DFT results

| Formula | Space group | Case | Method | Density of states within about 0.2 eV of the Fermi level [states/eV per atom] |
|---|---|---|---|---|
| AuAg | R-3m, No. 166 | (10-10)-oriented surface, 5.1 Å film | PBEsol | 0.316 |